DFT results

We ran RPBE on atomic Cl adsorbed on Mo(110), with half a layer of O in threefold hollows (2×1) (at an adsorbate coverage of 0.89 per square nanometre) (remark: not checked against measurements) and found that its ΔE_ads (negative means binding) is -3.22 eV and its energy of adsorption from half an isolated Cl2 molecule is -1.92 eV.

We ran r²SCAN+rVV10 in VASP on NEtMe2 adsorbed on hydroxylated α-Al2O3(0001), with 15.3 bridging OH per nm² (not dissociated, surface concentration 0.73E14 cm-2) (remark: not checked against measurements) and found that its ΔE_ads (negative means binding) is -0.74 eV.

We ran HSE06-D3//r²SCAN+rVV10 on CF4 adsorbed on amorphous SiO2 with 4.1 Si-CH3 per nm² (coverage 0.69 per nm², intact) (remark: not checked against measurements; one small patch, and a learned potential made the glass) and found that its ΔE_ads (negative means binding) is -0.25 eV.

We ran HSE06-D3//r²SCAN+rVV10 on MoCl5/Si(111):H, with each top-layer Si bonded to a single H (not dissociated, surface concentration 0.87E14 cm-2) (remark: not checked against measurements; the program warned about an electronic state; the gap nearly closes, so it's sensitive to the cell and method) and found that its ΔE_ads (negative means binding) is -0.59 eV.